Calculated properties

Ga dangling bond (backed by three N) with added NH2 near the interface of Al2SiO5 on GaN(0001), 0.8 Å into the GaN from interface 1, the Ga face, (0001), of GaN against Al2SiO5
functional: HSE06
remark: one site in one model; the site was built around H, so may be tight; a lower structure may be missing; its depth differs with its charge; not checked against measurements
NH2 binding energy (positive = bound) vs. the free radical, charge state +1 before and after: 0.16 eV

Ge dangling bond (backed by three Ge) with added NH2 near the GeO2/Ge(001) interface, 0.8 Å into the Ge from interface 1
functional: HISS
remark: one site in one model; the site was built around H, so may be tight; a lower structure may be missing; not checked against measurements
NH2 binding energy (positive = bound) vs. the free radical, charge state 0 before and after: 2.77 eV
Eb (positive = bound) vs. free NH2 radical, EF = E_VBM of Ge: 2.77 eV
NH2 binding energy vs. the free radical, positive when bound, EF at Ge mid-gap: 2.62 eV
E_bind (gas-phase NH2 radical reference, >0 = bound), EF = E_CBM of Ge: 2.15 eV